Calculated properties

MnNi2P2Sc (Pmn21), ε_biax = +2% in the (001) plane by PBEsol -> longest Sc–neighbour distance in the first coordination sphere 2.878 Å, lattice strain Δd/d0 of the (001) planes -1.287 %
K2TaNbSe6 (Pmm2) by PBE -> ρ 4.682 g/cm3, ⟨dNN⟩ 2.659 Å, a-axis lattice constant 4.969 Å, b-axis length 9.870 Å, c-axis lattice parameter 5.972 Å, first-shell ⟨d⟩ at the Se site 2.515 Å
InN5Sc4 (Immm) by PBEsol -> reciprocal of the direction-averaged inverse hole effective mass 0.465 m₀, G_VRH 142.3 GPa, isotropic Young's modulus in the Voigt–Reuss–Hill (VRH) scheme 346.8 GPa, νH 0.219, isotropic aggregate VP 8.639 km/s
C2SiTi (P63mc), ε_biax = +3% in the (0001) plane by PBEsol -> lattice strain Δd/d0 of the (0001) planes -1.718 %
rhombohedral potassium hexafluoroarsenate (R-3) by PBE -> ε(0) 6.7
BiBrZn2 (R-3m) by PBE (remark: without LO-TO splitting) -> highest phonon wavenumber at q = 0 (without LO–TO splitting) 128 1/cm
BeCsF4Na (P63) by SevenNet-0 (machine-learned potential) -> ΔHf -3.01 eV per atom
CrMo2N4V (P-3m1), ε_biax = -3.6% in the (0001) plane by SevenNet-0 (machine-learned potential) -> mean atomic volume 8.9 Å^3/atom